Computed values

crystal	symmetry	case	functional	result	measured
Ti2CoGa3	P63/mmc, #194	(10-10) face, 4.3-Å-thick slab	DFT (LDA)	E_vac − EF 3.8 eV	-
GeBi2Te4	R-3m, #166	Zn substituting for Bi (ZnBi), 1/8 substitution	DFT-HSE06	calculated largest gap near EF 1.094 eV; calculated gap between the highest occupied and lowest unoccupied levels 0.000 eV	undoped GeBi2Te4 (R-3m): band gap = 0.18 eV
CuFe4Pd2Ni	P4/mmm, #123	-	DFT-PBEsol	total magnetic moment per atom 1.5 Bohr magnetons per atom	-
Ba2Pb	Pnma	(001) surface, 10.6 Å film	r2SCAN+rVV10	calculated energy gap 0.0 eV	-